Computed values

RbPbVO5 (space group C2/c) by r2SCAN -> occupation n_4p per Rb atom 6.0, centre of gravity of the occupied Rb 4p states with respect to the top of the valence band -7.78 eV, occupation n_6s per Pb atom 0.9, centre of gravity of the occupied Pb 6s states with respect to the top of the valence band -6.74 eV, occupation n_6p per Pb atom 0.8, centre of gravity of the occupied Pb 6p states with respect to the top of the valence band -3.26 eV
Cs2Np2(PO4)F7 (space group P21/c) by r2SCAN -> total magnetic moment per atom 0.38 Bohr magnetons per atom
Pu$_6$P$_5$Cl (space group C2/m) by r2SCAN -> density of states at the Fermi level 0.86 per eV per atom
NbOBr$_2$Cl (space group C2) by r²SCAN+rVV10 -> effective mass of electrons 6.30 m₀
PuCuRbCl$_5$ (space group C2/c) by r²SCAN+U -> centre of gravity of the occupied Pu 5f states with respect to the top of the valence band -1.33 eV, occupation n_3p per Cl atom 5.5, centre of gravity of the occupied Cl 3p states with respect to the top of the valence band -3.78 eV
Heusler GaMnRu$_2$ by r2SCAN -> G-modulus 132 GPa, elastic modulus 331 GPa, transverse contraction ratio 0.25, mass per unit volume 10.3 g cm⁻³, bulk modulus under hydrostatic loading 225 GPa, universal elastic anisotropy (A$_U$) 0.42
Zn$_3$RhHf$_4$ (space group P4/mmm) by r2SCAN -> bulk resistivity times mean free path along the axis where the product is largest 28.9 ×10⁻¹⁶ Ω m²
Sn$_3$Ru$_2$NiSc$_3$ (space group P-62m) by r2SCAN -> average volume per atom 18.1 Å^3/atom
MnAg$_3$I$_2$F$_6$ (space group C2/m) by r²SCAN+U -> enthalpy of formation -1.52 eV atom⁻¹
In$_2$Zn$_2$La (space group I4/mmm) by r2SCAN -> ⟨q$_{Bader}$⟩(La) 1.45 e, ⟨q$_{Bader}$⟩(Zn) -0.44 e, ⟨q$_{Bader}$⟩(In) -0.29 e
GaMn$_3$ (space group P4mm) by r2SCAN -> d$_{NN}$(Mn–Mn) 2.67 angstrom, closest Mn–Ga contact distance 2.68 angstrom
Zn$_2$AgNaBr$_6$ (space group C2/c) by r²SCAN+rVV10 -> average volume per atom 27.7 Å^3/atom
MgPdZn3 (space group P21/m) by r2SCAN -> N_4d(E$_F$) of Pd in states/(eV·Pd atom) 0.11, N_3d(E$_F$) of Zn in states/(eV·Zn atom) 0.005
Ba2SnS5 (space group P21/c) by r²SCAN+rVV10 -> band gap pressure coefficient -29.0 meV/GPa, calculated volumetric deformation potential of the energy gap 1.04 eV, calculated derivative of the smallest direct gap with respect to ln V 0.83 eV, bulk modulus under hydrostatic loading 35.9 GPa
Ca4ErO(BO3)3 (space group Cm, monoclinic) by HSE06 (remark: 4f levels left out) -> calculated band gap 6.25 eV
InUCl4 (space group C2/c) by r²SCAN+U -> U magnetic moment 2.70 μB
clinobarylite (Be$_2$BaSi$_2$O$_7$) by r²SCAN + spin-orbit coupling -> spin-splitting energy ΔE (VB) 0.00 meV, SOC-induced conduction-band spin splitting 0.00 meV
Sn$_2$Cr$_3$V$_3$ (space group R32) by r2SCAN -> average vanadium spin moment with its induced spin polarisation included 2.44 μB, average chromium spin moment with its induced spin polarisation included 3.2 μB
Sc$_2$YTe$_4$ (space group Cmcm) by r²SCAN+rVV10 -> bulk resistivity times mean free path along the axis where the product is largest 85.3 ×10⁻¹⁶ Ω m², spin polarization of the current 6 %
Au$_3$Pt$_2$Ba$_8$ (space group C2/m) by r2SCAN -> ⟨q$_{Bader}$⟩(Ba) 0.98 e, ⟨q$_{Bader}$⟩(Pt) -1.76 e, ⟨q$_{Bader}$⟩(Au) -1.43 e
Pb$_3$Te$_2$At$_2$ (space group C2/m) by r²SCAN shifted to the HSE06 gap + spin-orbit coupling -> refractive index along the b axis at 589 nm 3.99, principal refractive index at 589 nm (axis close to the bc-plane normal) 4.15, principal index of refraction at λ = 589 nm with vibration direction 4° from c 4.26
Pt$_8$MoV$_2$ (space group C2/m) by r2SCAN -> N_3d(E$_F$) of V in states/(eV·V atom) 1.28, N_4d(E$_F$) of Mo in states/(eV·Mo atom) 0.96, N_5d(E$_F$) of Pt in states/(eV·Pt atom) 0.44
Sc3Fe2Ge3 (space group Cmcm) by r2SCAN -> enthalpy of formation -0.62 eV atom⁻¹
B2S2O9 (space group C2) by r²SCAN+rVV10 -> occupation n_2p per B atom 1.1, centre of gravity of the occupied B 2p states with respect to the top of the valence band -6.88 eV, occupation n_3p per S atom 1.3, centre of gravity of the occupied S 3p states with respect to the top of the valence band -6.67 eV, occupation n_2p per O atom 4.8, centre of gravity of the occupied O 2p states with respect to the top of the valence band -3.07 eV